Calculations on the (11-20) CuBaSb surface (P63/mmc, #194) (slab thickness = 9.1 Å) with N12 yield a calculated Eg of 0.72 eV.